{"compound": "Sr₂CuZn₃Ge₄", "space_group": "P-4m2, #115", "method": "r²SCAN", "density of states at the Fermi level [per eV per atom]": 0.27}
{"compound": "ScHfZn₆", "space_group": "Amm2, #38", "method": "r²SCAN", "interband part of Im ε(ω) at a photon energy of 0.5 eV": 68, "interband part of Im ε(ω) at a photon energy of 0.75 eV": 46, "interband part of Im ε(ω) at a photon energy of 1 eV": 30, "interband part of Im ε(ω) at a photon energy of 1.25 eV": 29, "interband part of Im ε(ω) at a photon energy of 1.5 eV": 24, "interband part of Im ε(ω) at a photon energy of 2 eV": 17}
{"compound": "Y₆AlTe₃Se₂", "space_group": "C2/m, #12", "method": "r²SCAN+rVV10", "formation enthalpy [eV/atom]": -1.54}
{"compound": "Li₃Cr₂US₆", "space_group": "C2/m, #12", "method": "r²SCAN", "total magnetic moment per atom [μB per atom]": 0.75}
{"compound": "GeTe₂", "space_group": "I-42d, #122", "method": "r²SCAN+rVV10", "average Bader volume of Ge [Å³]": 20.4, "average Bader volume of Te [Å³]": 40.6}
{"compound": "PbGe₅Br₁₂", "space_group": "C2/m, #12", "method": "r²SCAN+rVV10", "Br 4p electron count per atom (filled states)": 5.3, "barycentre of the filled part of the Br 4p band referenced to the valence band edge Ev [eV]": -2.28}
{"compound": "ZnMnSiO₅", "space_group": "P-1, #2", "method": "r²SCAN+U", "average Bader volume of Zn [Å³]": 10.1, "average Bader volume of Mn [Å³]": 6.5, "average Bader volume of Si [Å³]": 2.8, "average Bader volume of O [Å³]": 12.6}
{"compound": "Lu₂W₃O₁₂", "space_group": "Pbcn, #60", "method": "r²SCAN", "O 2p electron count per atom (filled states)": 4.8, "barycentre of the filled part of the O 2p band referenced to the valence band edge Ev [eV]": -1.76}
{"compound": "SrPd₆As₄", "space_group": "P-6m2, #187", "method": "r²SCAN", "mean Bader effective charge QB of Sr [e]": 1.39, "mean Bader effective charge QB of Pd [e]": -0.14, "mean Bader effective charge QB of As [e]": -0.14}
{"compound": "PuNi₄Au", "space_group": "F-43m, #216", "method": "r²SCAN", "saturation magnetic polarisation Js [T]": 0.45, "Fermi-level spin polarization [%]": 64}
{"compound": "HfRh₄In₃", "space_group": "I4/mmm, #139", "method": "r²SCAN", "remark": "metallic, and in good metals electrons carry most of the heat", "K/G": 2.42, "longitudinal acoustic velocity [km s⁻¹]": 4.86, "shear wave velocity [km s⁻¹]": 2.51, "mean acoustic wave velocity [km s⁻¹]": 2.81, "θD [K]": 328, "glass limit of κ_lat [W/m-K]": 0.85}
{"compound": "C₁₂H₁₆S₂", "space_group": "Pc, #7", "method": "r²SCAN+rVV10", "calculated minimum direct band gap [eV]": 3.68}
{"compound": "MnInAlSe4", "space_group": "I-4", "method": "r²SCAN+rVV10", "TCW [K]": -36}
{"compound": "MgRuGe₄", "space_group": "I4/mcm, #140", "method": "r²SCAN", "shortest Ge–Ge bond length [Å]": 2.56, "shortest Ru–Ge distance [Å]": 2.63, "shortest Mg–Ru distance [Å]": 2.64}
{"compound": "Rb₃PrTm₂Te₆", "space_group": "C2/m, #12", "method": "r²SCAN+rVV10", "formation enthalpy [eV/atom]": -1.63}
{"compound": "ScZr₅In₃", "space_group": "P6₃/mcm, #193", "method": "r²SCAN", "ρλ product along the least favorable axis [×10⁻¹⁶ Ω m²]": 39.5, "degree of spin polarization of the current [%]": -5}